Calculations on orthorhombic As2 In1 K3 (space group Ibam, no. 72) with r²SCAN+rVV10 yield a modulus of rigidity (G) of 10 GPa and an E-modulus of 25 GPa.
Calculations on Ti2CoNi5 (space group Cmcm) with r2SCAN yield a modulus of rigidity (G) of 105 GPa and an E-modulus of 268 GPa.